Calculated properties

At the SevenNet-0 (machine-learned potential) level, a Ga substitutional on Si (Ga<sub>Si</sub>) (next to 3 Co, 1 Ni and 1 Si) in HfCoNiSi<sub>2</sub> (C2/m) (1 in 12) shows a substitution energy of 1.1 eV. According to PBEsol, a Cu substitutional on Co (Cu<sub>Co</sub>) in CoAl<sub>6</sub> (I4/mmm) (1 in 5) has a substitution energy of 0.9 eV.